DFT results

DFT-LDA predicts that P (#64) has a DOS within ~0.4 eV of E_F of 0.090 states/eV per atom.
optB88-vdW predicts that Sn_Al (next to 4 Pt) in Pt3CuAl8 (#65) (1 out of 16) has a DOS within ~0.4 eV of E_F of 0.368 states/eV per atom.
r2SCAN meta-GGA predicts that Nb2Mo2Se3S3 (#6) has a DOS within ~0.4 eV of E_F of 0.373 states/eV per atom and an alloy formation enthalpy from the P21/m parent compounds NbMoSe3 and NbMoS3 of 13.01 meV atom⁻¹.
LAK predicts that SnSi3 (#122) has a DOS within ~0.4 eV of E_F of 0.388 states/eV per atom.
DFT (PBE) predicts that neutral V_Ag in AgAl (#166) (32-atom simulation cell) has a DOS within ~0.4 eV of E_F of 0.351 states/eV per atom.
WC predicts that TaMoTe4 (P-6m2) (remark: doubtful: the average over energy may be far from the value at the Fermi level itself, and can even change the other way) has a DOS within ~0.4 eV of E_F of 0.437 states/eV per atom.
DFT (PBEsol) gives GaAlAsBi (R3m) a DOS within ~0.4 eV of E_F of 0.065 states/eV per atom.
DFT-LDA gives WHfS4 (#51) a DOS within ~0.4 eV of E_F of 0.497 states/eV per atom.
DFT-LDA predicts that WTaS3Se (Pm) has a DOS within ~0.4 eV of E_F of 0.429 states/eV per atom.
DFT-LDA gives Hf3ZrN4 (Cm) a DOS within ~0.4 eV of E_F of 0.249 states/eV per atom.
DFT (PBEsol) gives CaCu5-type SrCu5 (#191) a DOS within ~0.4 eV of E_F of 0.417 states/eV per atom.
GFN1-xTB (tight binding) gives neutral Zr_Mo in ZrMoS4 (#187) (24-atom simulation cell) (remark: doubtful: it relaxed to a cell whose proportions differ from the given one's by over 8%) a DOS within ~0.4 eV of E_F of 0.405 states/eV per atom.
r2SCAN+SOC gives Sb substituting for Se in PtSe (P42/mmc) (1 in 16) a DOS within ~0.4 eV of E_F of 0.399 states/eV per atom.
r2SCAN meta-GGA predicts that neutral V_Mg in MgBe4Au3 (#146) (32-atom simulation cell) has a DOS within ~0.4 eV of E_F of 0.222 states/eV per atom.
DFT (PBEsol) predicts that W2GeSi3 (#6) has a DOS within ~0.4 eV of E_F of 0.156 states/eV per atom.
rSCAN predicts that YRh2Si2 (#139) has a DOS within ~0.4 eV of E_F of 0.408 states/eV per atom.